Calculated properties

Compound; System; Functional; Remark; ⟨d⟩ of the stretching bonds [Å]; Cartesian IFC between the bonded atoms in the bond direction [eV/Å²]
(101)-oriented α-cristobalite SiO2 with 2.4 O–TMS and 2.4 OH surface groups per 100 Å²; band of the Si-O stretch of OH bonded to Si (one mode per cell) at the reacting site after the step O-H* + HfCl4 → O-HfCl3* + HCl, lateral cell size 1.6 nm²; r2SCAN+rVV10; "one of several forms of this termination; the product may have lower forms"; 1.618; 28.3